Simulation summary

## TiRu3O8 (Immm), +1.6% biaxial strain in the (001) plane, other dimensions held
PBE+D2 results
average DOS within approximately ±0.4 eV of the Fermi level: 0.699 states/eV per atom

## Ta2Mo2GeSi7 (Imm2)
r²SCAN+rVV10 results
average DOS within approximately ±0.4 eV of the Fermi level: 0.269 states/eV per atom

## TaWMo2S8 (Imm2)
optB88-vdW results
average DOS within approximately ±0.4 eV of the Fermi level: 0.215 states/eV per atom

## RuCo (R3̄m)
r²SCAN results
average DOS within approximately ±0.4 eV of the Fermi level: 1.098 states/eV per atom
largest single-site spin moment (m_max): 1.949 μB

## VFe₂Sn (I4/mmm), +1.5% (100) biaxial strain
PBE results
average DOS within approximately ±0.4 eV of the Fermi level: 0.783 states/eV per atom
largest single-site spin moment (m_max): 1.528 μB
strain energy per atom: 5.238 meV atom⁻¹
average in-plane stress (tensile positive): 4.084 GPa

## 4Hb-TaSe₂, -1.2% (0001) biaxial strain
PBE results
average DOS within approximately ±0.4 eV of the Fermi level: 0.514 states/eV per atom

## GeSi₁₄C (P3m1), [112̄0] axis strained uniaxially by -0.8%
GFN1-xTB (tight binding) results
remark: doubtful: this method may have relaxed the cell to another structure than the given one
average DOS within approximately ±0.4 eV of the Fermi level: 0.111 states/eV per atom
strain energy per atom: -8.018 meV atom⁻¹
uniaxial normal stress (compression negative): 0.595 GPa

## Ti₂TaCo₃ (Cm), -2.4% strain along [001], no Poisson relaxation
r²SCAN results
average DOS within approximately ±0.4 eV of the Fermi level: 0.859 states/eV per atom
strain energy per atom: 6.100 meV atom⁻¹
uniaxial normal stress (compression negative): -6.194 GPa

## ordered SnS₁.₇₅Te₀.₂₅ (P3m1)
r²SCAN+D3(BJ) results
average DOS within approximately ±0.4 eV of the Fermi level: 0.123 states/eV per atom

## PbRuO₄ (Cmmm)
AM05 results
average DOS within approximately ±0.4 eV of the Fermi level: 0.484 states/eV per atom
largest single-site spin moment (m_max): 1.276 μB

## Pd8Ge3Si (Pmm2), at 8 GPa
LDA results
average DOS within approximately ±0.4 eV of the Fermi level: 0.418 states/eV per atom

## W₂C (Pbcn)
WC results
average DOS within approximately ±0.4 eV of the Fermi level: 0.475 states/eV per atom

## BaHfAu₈Sb₄ (C2/m)
rSCAN results
average DOS within approximately ±0.4 eV of the Fermi level: 0.381 states/eV per atom

## Hf4Co7Ge6 (Im-3m), at 2.5 GPa
PBE results
remark: doubtful: the average over energy may be far from the value at the Fermi level itself, and can even change the other way
average DOS within approximately ±0.4 eV of the Fermi level: 0.435 states/eV per atom

## Fe2Pt3 (R-3m), spins ferromagnetic
rev-vdW-DF2 results
average DOS within approximately ±0.4 eV of the Fermi level: 1.079 states/eV per atom
electron spin polarization in an energy window around EF: -24.21 %
largest single-site spin moment (m_max): 2.792 μB

## ordered Hf₀.₅Ti₀.₅VSi₄ (Cm), +1% biaxial strain in (001), no Poisson relaxation
r²SCAN results
average DOS within approximately ±0.4 eV of the Fermi level: 0.430 states/eV per atom
strain energy per atom: 2.633 meV atom⁻¹
average in-plane stress (tensile positive): 2.890 GPa

## ordered Zr₅Al₀.₅Ga₀.₅Pb₃ (P3̄1m), using the Zr₁₀AlGaSn₆ cell parameters
LAK results
average DOS within approximately ±0.4 eV of the Fermi level: 0.537 states/eV per atom

## Ni₇Al₂Ga₂ (P6̄m2), using the Ni₇Al₂Si₂ cell parameters
vdW-DF results
average DOS within approximately ±0.4 eV of the Fermi level: 0.574 states/eV per atom

## ZrHf₂MoSi₈ (C222)
PBE results
average DOS within approximately ±0.4 eV of the Fermi level: 0.311 states/eV per atom

## ordered WGe₀.₅Si₁.₅ (Cmmm)
r²SCAN results
average DOS within approximately ±0.4 eV of the Fermi level: 0.121 states/eV per atom

## ordered Hf₀.₅Ti₀.₅WO₄ (P2/m), +2.4% (001) biaxial strain
r²SCAN results
average DOS within approximately ±0.4 eV of the Fermi level: 0.571 states/eV per atom
strain energy per atom: 10.46 meV atom⁻¹
average in-plane stress (tensile positive): 5.982 GPa

## Zr₂Fe₃Ge (P6₃/mmc), spin-paired calculation
r²SCAN results
remark: doubtful
average DOS within approximately ±0.4 eV of the Fermi level: 1.455 states/eV per atom

## Nb2TiWO8 (Cm), at 6 GPa
PBEsol results
average DOS within approximately ±0.4 eV of the Fermi level: 0.286 states/eV per atom

## Fe9Pt2Ge (Cmmm), -1.5% uniaxial strain along [100]
PBE results
average DOS within approximately ±0.4 eV of the Fermi level: 0.965 states/eV per atom
electron spin polarization in an energy window around EF: -39.40 %
largest single-site spin moment (m_max): 2.642 μB
strain energy per atom: 1.601 meV atom⁻¹
uniaxial normal stress (compression negative): -2.772 GPa

## Hf3MoS8 (P-3m1)
PBE+rVV10L results
average DOS within approximately ±0.4 eV of the Fermi level: 0.254 states/eV per atom

## In₃Na₅O₄ (Pmm2), [010] axis strained uniaxially by -0.5%
PBE results
remark: doubtful
average DOS within approximately ±0.4 eV of the Fermi level: 0.127 states/eV per atom

## VNbO₄ (P4̄2₁m)
PBEsol results
average DOS within approximately ±0.4 eV of the Fermi level: 0.381 states/eV per atom
electron spin polarization in an energy window around EF: 74.71 %
largest single-site spin moment (m_max): 1.613 μB

## Ta₄Co₇Cu (C2/m)
PBEsol results
average DOS within approximately ±0.4 eV of the Fermi level: 1.347 states/eV per atom

## CoAgNi (P3m1), [0001] axis strained uniaxially by -2.25%
vdW-DF results
remark: doubtful
average DOS within approximately ±0.4 eV of the Fermi level: 1.202 states/eV per atom
largest single-site spin moment (m_max): 1.747 μB
strain energy per atom: 3.911 meV atom⁻¹
uniaxial normal stress (compression negative): -3.862 GPa

## PNbAs2I2 (Imm2)
PBE results
remark: doubtful: the average over energy may be far from the value at the Fermi level itself, and can even change the other way
average DOS within approximately ±0.4 eV of the Fermi level: 0.421 states/eV per atom

## Au₂Bi₂SnSb (Pmm2)
r²SCAN results
average DOS within approximately ±0.4 eV of the Fermi level: 0.345 states/eV per atom

## LiMnSeTe (Cm), +3% strain along [100], no Poisson relaxation
PBEsol results
average DOS within approximately ±0.4 eV of the Fermi level: 0.246 states/eV per atom
largest single-site spin moment (m_max): 3.922 μB
uniaxial normal stress (compression negative): 1.887 GPa